Computed values

G₀W₀@r²SCAN (with r²SCAN's spin-orbit coupling added) gives Bi4 Ge1 Se7 (space group P-3m1, trigonal) a computed least direct gap by G0W0 with spin-orbit coupling of 0.40 eV and a computed excess of the least direct gap over the band gap by G0W0 with spin-orbit coupling of 0.00 eV.
r²SCAN+rVV10 predicts that a (100) slab of Ir1 Os1 S1 Sb1 Se1 Te1 (space group Pca21, orthorhombic) has a surface energy of 1.4 J/m2.
r²SCAN gives Fe3 Mn2 Zn1 (space group P4/mmm, tetragonal) (remark: the magnetic order is undecided) a net magnetic moment of 0.0 μB/atom.
r²SCAN predicts that Cu4Mo5O17 (space group P-1) has a shear modulus of 33 GPa and a Young's modulus of 88 GPa.
GW (G₀W₀@r²SCAN) gives ordered In0.25Al0.75Sb (space group Pmn21, orthorhombic) (start: r²SCAN) a computed band gap of 1.6 eV.
SCAN gives In1 N2 Na3 (space group Ia-3, cubic) a net magnetic moment of 0.0 μB/atom.
r²SCAN gives Ca15Ge7Si2O32 (space group P1) a computed band gap of 3.3 eV.
r²SCAN gives ordered Zr0.5Ti0.5Al3 (space group P4/mmm, tetragonal) a formation energy of -0.5 eV/atom.